Computed values

Compound & Symmetry & Case & Functional & Remark & Result & observed \\
\hline
Au$_3$CuNi$_5$ & Imm2 & - & PBEsol & - & mean distance from Au to its 12 nearest neighbours 2.668 Å & - \\
Ga$_3$In$_3$STe$_5$ & - & sheet & LDA & doubtful & electron affinity 4.25 eV & - \\
GaTi$_3$ & Pm-3n & Ge incorporated on the Ga sublattice, 1 in every 8 substituted & r2SCAN & - & substitution energy -0.36 eV & - \\
Ca$_2$Mn$_3$O$_{16}$Re & Cm & - & r2SCAN+D3(BJ) & - & volume 14.7 Å³ per atom & - \\
Pb$_4$S$_3$Se$_2$Sn$_4$Te$_3$ & C2/m & - & HSE06 & - & formation energy -0.40 eV per atom & - \\
CaLa9Y2 & P4/mmm & - & r2SCAN & - & lattice constant a 5.281 Å; lattice constant c 15.91 Å & - \\
ordered Si$_{0.5}$Ge$_{0.5}$ & Pmma & - & HSE06 & - & calculated widest gap near the Fermi level 0.961 eV; calculated gap between filled and empty levels 0.961 eV & Si0.5Ge0.5 (alloy, amorphous): optical gap = 1.45 eV (film, hydrogenated a-Si,Ge:H, about 50 at.% Ge, glow discharge, Tauc plot) \\
Fe7Ni & P4/mmm & - & r2SCAN & - & density of states within about 0.4 eV of the Fermi level 0.837 states/eV per atom; spin polarisation near the Fermi level -65.51 %; largest spin moment on one atom 2.658 μB & - \\
FeIrRuSi (110) & F-43m & 4.2 Å thick film & r2SCAN & - & net magnetic moment 1.12 μB per atom & - \\
Cr$_4$CuSe$_8$Zn & F-43m & - & r2SCAN & doubtful: it includes the strain energy of another functional's geometry & energy of mixing from CuCr2Se4 and ZnCr2Se4 in the Fd-3m structure 6.282 meV/atom & - \\
chalcopyrite P$_2$SnZn & - & Si incorporated on the P sublattice, 1 in every 16 substituted & r2SCAN+rVV10 & doubtful & net spin moment of the cell 0.186 μB; largest spin moment on one atom 0.047 μB & - \\
MgOSc$_2$Zr & P4/mmm & neutral Sc monovacancy, supercell size: 40 atoms, reference: pure elements & r2SCAN+SOC & - & formation energy 1.78 eV & - \\
MnP-type GePd (110) & - & 9.1 Å thick film & r2SCAN & - & surface energy 1.28 J/m² & - \\
Pb$_4$Se$_4$Sn$_3$Te$_4$Zn & C2/m & - & PBEsol & doubtful: the cell and its end members may not have kept one structure & energy of mixing from PbSnSeTe and PbZnSeTe in the P2/m structure 23.38 meV/atom & - \\
CoGe$_4$Pt & R-3m & - & PET-OMat-S (machine-learned potential) & - & volume 16.8 Å³ per atom & - \\
TlHF2 & - & (100) film, about 9 Å thick (on the ordered crystal's own axes), with Br for the outermost F & MVS & - & electron affinity 4.45 eV & - \\